Calculated properties

- pristine RuAl (110) facet, N atom (bonded to 2 C and Ti; N-C 1.45 Å, N-Ti 1.99 Å) of intact adsorbed Ti(NMe2)4, coverage 1.00 per nm²: RPBE ΔSCF on r2SCAN+rVV10 geometries (remark: its lab check passed, but had no case like this; the hole is probably overscreened in this small cell; a charge-transfer final state, so the main line may lie higher) N 1s BE (vs. E_F, one-point calibration to experiment) 397.67 eV